DFT results

## Na₂HgSnS₄ (I-4, no. 82), element: Sn
r2SCAN+rVV10, calibrated results
isomer shift δ(¹¹⁹Sn): 1.28 mm/s